Crystal & Symmetry & Functional & Result \\
\hline
In3 Mg1 Nb6 Zn2 & I4mm & PET-OMat-S (machine-learned potential) & modulus of rigidity (Hill average) 46.33 GPa; VRH Young's modulus 123.8 GPa; highest phonon frequency at q = 0 for the cell used in the calculation 269.3 cm⁻¹; energy of mixing ΔE$_{mix}$ (reference states: Nb$_3$ZnIn$_2$ and Nb$_3$ZnMg$_2$, both in space group P4/mmm) -31.09 meV per atom; Hill-averaged Poisson ratio 0.336 \\
Ca1 Cl1 In1 O2 & C2/m & MACE-MPA-0+D3(BJ) (machine-learned potential) & modulus of rigidity (Hill average) 13.93 GPa; VRH Young's modulus 37.29 GPa; Hill-averaged Poisson ratio 0.339; polycrystalline longitudinal elastic wave velocity v$_l$ 3.754 km s⁻¹; v$_t$ (polycrystal) 1.853 km s⁻¹; θ$_D$ from elastic constants 235.4 K \\
Au4 Sc1 Sr2 Y1 Zn4 & C2/m & SevenNet-l3i5 (machine-learned potential) & modulus of rigidity (Hill average) 15.38 GPa; VRH Young's modulus 42.10 GPa; highest phonon frequency at q = 0 for the cell used in the calculation 167.8 cm⁻¹; energy of mixing ΔE$_{mix}$ (reference states: SrYAu$_2$Zn$_2$ and SrScAu$_2$Zn$_2$, both in space group P-3m1) 3.644 meV per atom; Hill-averaged Poisson ratio 0.368; polycrystalline longitudinal elastic wave velocity v$_l$ 3.000 km s⁻¹ \\
La4 Sr1 Te5 & I4/mmm & MACE-MPA-0 (machine-learned potential) & modulus of rigidity (Hill average) 23.37 GPa; VRH Young's modulus 60.60 GPa; c$_{11}$ 80.64 GPa; c$_{12}$ 57.36 GPa; c$_{13}$ 10.93 GPa; c$_{33}$ 127.0 GPa \\
Ag1 K1 Se1 & P4/nmm & PET-MAD-S 1.6 (machine-learned potential) & modulus of rigidity (Hill average) 14.63 GPa; VRH Young's modulus 37.65 GPa; c$_{11}$ 54.42 GPa; c$_{12}$ 11.52 GPa; c$_{13}$ 21.67 GPa; c$_{33}$ 45.89 GPa \\
Cs3KAg2Sb2 & Pm & HSE06 & modulus of rigidity (Hill average) 6.06 GPa; VRH Young's modulus 16.01 GPa; Hill-averaged Poisson ratio 0.320; polycrystalline longitudinal elastic wave velocity v$_l$ 2.254 km s⁻¹; v$_t$ (polycrystal) 1.159 km s⁻¹; θ$_D$ from elastic constants 111.8 K \\
Ag1 As1 Li2 S4 & I-42m & MACE-MPA-0+D3(BJ) (machine-learned potential) & modulus of rigidity (Hill average) 11.97 GPa; VRH Young's modulus 32.45 GPa; c$_{11}$ 56.82 GPa; c$_{12}$ 39.88 GPa; c$_{13}$ 32.41 GPa; c$_{33}$ 35.35 GPa \\
Ta4Co3Ir3Al6 & Fmm2 & PET-OMat-S (machine-learned potential) & modulus of rigidity (Hill average) 53.24 GPa; VRH Young's modulus 145.7 GPa; highest phonon frequency at q = 0 for the cell used in the calculation 383.4 cm⁻¹; energy of mixing ΔE$_{mix}$ (reference states: Ta$_2$Co$_3$Al$_3$ and Ta$_2$Ir$_3$Al$_3$, both in space group P-4m2) -0.935 meV per atom; Hill-averaged Poisson ratio 0.368; polycrystalline longitudinal elastic wave velocity v$_l$ 4.691 km s⁻¹ \\
ordered Hf$_{0.5}$Zr$_{1.5}$Se$_3$ & R3 & PET-MAD-S 1.6 (machine-learned potential) & modulus of rigidity (Hill average) 42.91 GPa; VRH Young's modulus 106.1 GPa; highest phonon frequency at q = 0 for the cell used in the calculation 244.9 cm⁻¹; energy of mixing ΔE$_{mix}$ (reference states: Hf$_2$Se$_3$ and Zr$_2$Se$_3$, both in space group R-3) -2.628 meV per atom; Hill-averaged Poisson ratio 0.237; polycrystalline longitudinal elastic wave velocity v$_l$ 4.385 km s⁻¹ \\
LaScHfPt2 & F222 & PET-OMat-S (machine-learned potential) & modulus of rigidity (Hill average) 23.41 GPa; VRH Young's modulus 65.31 GPa; c$_{11}$ 151.2 GPa; c$_{12}$ 78.23 GPa; c$_{13}$ 87.77 GPa; c$_{33}$ 124.0 GPa \\
S4 Te1 Zr1 & P2/m & rVV10 & modulus of rigidity (Hill average) 22.21 GPa; VRH Young's modulus 55.32 GPa; Hill-averaged Poisson ratio 0.245 \\
Ba4Sn3SiGe4 & P1 & PET-OMat-S (machine-learned potential) & modulus of rigidity (Hill average) 20.00 GPa; VRH Young's modulus 50.79 GPa; highest phonon frequency at q = 0 for the cell used in the calculation 253.6 cm⁻¹; energy of mixing ΔE$_{mix}$ (reference states: BaSiGe and BaSnGe, both in space group P2/c) 8.299 meV per atom; Hill-averaged Poisson ratio 0.269; polycrystalline longitudinal elastic wave velocity v$_l$ 3.426 km s⁻¹ \\